Computed values

Calculations on PN<sub>2</sub>Cl<sub>5</sub> (space group P1, #1) with SCAN+rVV10 yield a calculated smallest valence-to-conduction band gap at the same k-point of 3.338 eV.
Calculations on Y3TaO7 (space group Cmcm) (+6.75% shear strain between [001] and [100]) with r²SCAN yield a calculated smallest valence-to-conduction band gap at the same k-point of 3.937 eV.